When rutile-phase TiO2 doped substitutionally with 1 In in place of Ti and interstitially with 1 H per 16 formula units (lowest arrangement found, stress-free, space group P1) is calculated with r2SCAN+rVV10 (remark: not checked against measurements; the rutile cell can't hold a distortion that may lower it), the mean titanium–ligand distance is 1.951 Å, the shortest Ti bond length is 1.845 Å, the effective number of neighbours coordinating titanium is 5.8, the largest titanium shift from the ideal position is 0.21 Å, the mean indium–ligand distance is 2.118 Å and the shortest In bond length is 2.107 Å.
We ran r2SCAN+rVV10 on (La, Sc) co-doped Ruddlesden-Popper Sr4Ti3O10 (2 La on Sr sites and 2 Sc on Ti sites per 2 formula units) (lowest arrangement found, stress-free, space group P1) (remark: not checked against measurements; the Ruddlesden-Popper cell can't hold tilts that may lower it) and found that its mean titanium–ligand distance is 1.955 Å, its shortest Ti bond length is 1.913 Å, its effective number of neighbours coordinating titanium is 5.9, its largest titanium shift from the ideal position is 0.10 Å and its largest oxygen shift from the ideal position is 0.45 Å.